When the step along [011] on the Al-ended (100) surface of RuAl [Pm-3m] (unreconstructed, one layer high, from the vicinal (3 -1 1) surface with terraces 6.3 Å wide, second lowest-energy edge termination in PBEsol at midway chemical potentials, whose least coordinated atom is Al with 4 neighbours, with 1 more Al atom per period than the crystal and its terraces would have) is calculated with r2SCAN+rVV10 on rescaled PBEsol geometries (remark: this method missed its lab check), the step energy per repeat unit at the midpoint of the pure-element chemical potential limits is 2088 meV, the E_step per unit length (μ midway between the pure-element limits) is 495.4 meV/Å, the step energy per repeat unit under Ru-rich conditions (Δμ_Ru = 0 relative to elemental Ru) is 2789 meV and the step energy per repeat unit under Al-rich conditions (Δμ_Al = 0 relative to elemental Al) is 1388 meV.

We ran r2SCAN+rVV10 on rescaled PBEsol geometries on the [1-11] step on the (110) surface of MoSi2 (C11b structure, unreconstructed, one layer high, from the vicinal (3 2 -1) surface with terraces 9.8 Å wide, lowest-energy edge termination in PBEsol at midway chemical potentials, whose least coordinated atom is Si with 5 neighbours, stoichiometric) (remark: this method missed its lab check) and found that its energy to form one repeat length of step edge is 500 meV and its ledge energy per unit length is 110.8 meV/Å.

When the close-packed steps (A and B in turn) on the (0001) surface of Ti [P63/mmc] (unreconstructed, one layer high, from the vicinal (01-14) surface with terraces 5.0 Å wide, mean of two alternating steps) is calculated with RPBE on rescaled PBEsol geometries (remark: the same calculation in r2SCAN+rVV10 missed its lab check), the energy to form one repeat length of step edge is 232 meV and the ledge energy per unit length is 78.3 meV/Å.

When the close-packed B-type step (triangular microfacet) on the (111) surface of ScAl3 (L12 structure, unreconstructed, one layer high, from the vicinal (332) surface with terraces 13.3 Å wide, second lowest-energy edge termination in PBEsol at midway chemical potentials, whose least coordinated atom is Sc with 7 neighbours, with 0.33 more Sc atoms per period than the crystal and its terraces would have) is calculated with PBEsol (remark: the same calculation in r2SCAN+rVV10 missed its lab check), the step energy per repeat unit at the midpoint of the pure-element chemical potential limits is 614 meV, the E_step per unit length (μ midway between the pure-element limits) is 106.6 meV/Å, the step energy per repeat unit under Al-rich conditions (Δμ_Al = 0 relative to elemental Al) is 928 meV and the step energy per repeat unit under Sc-rich conditions (Δμ_Sc = 0 relative to elemental Sc) is 301 meV.

We ran LDA on rescaled PBEsol geometries on the step along [1-10] on the (110) surface of NiAl [Pm-3m] (unreconstructed, one layer high, from the vicinal (5 5 -1) surface with terraces 14.3 Å wide, second lowest-energy edge termination in PBEsol at midway chemical potentials, whose least coordinated atom is Ni with 7 neighbours, with 0.5 fewer Al atoms per period than the crystal and its terraces would have) (remark: the same calculation in r2SCAN+rVV10 missed its lab check) and found that its step energy per repeat unit at the midpoint of the pure-element chemical potential limits is 949 meV, its E_step per unit length (μ midway between the pure-element limits) is 236.6 meV/Å, its step energy per repeat unit under Ni-rich conditions (Δμ_Ni = 0 relative to elemental Ni) is 595 meV and its step energy per repeat unit under Al-rich conditions (Δμ_Al = 0 relative to elemental Al) is 1304 meV.

When the [011] step on the (100) surface of Cu [Fm-3m] (unreconstructed, one layer high, from the vicinal (3 -1 1) surface with terraces 3.8 Å wide) is calculated with PBEsol (remark: the same calculation in r2SCAN+rVV10 missed its lab check), the energy to form one repeat length of step edge is 186 meV and the ledge energy per unit length is 73.8 meV/Å.

We ran LDA on rescaled PBEsol geometries on the step along [001] on the (110) surface of Ta [Im-3m] (unreconstructed, one layer high, from the vicinal (210) surface with terraces 7.0 Å wide) (remark: the same calculation in r2SCAN+rVV10 missed its lab check) and found that its energy to form one repeat length of step edge is 540 meV and its ledge energy per unit length is 165.8 meV/Å.

We ran r2SCAN+rVV10 on rescaled PBEsol geometries on the [1-10] step on the (110) surface of W [Im-3m] (unreconstructed, one layer high, from the vicinal (5 5 -2) surface with terraces 7.9 Å wide) (remark: this method missed its lab check) and found that its energy to form one repeat length of step edge is 1097 meV and its ledge energy per unit length is 244.9 meV/Å.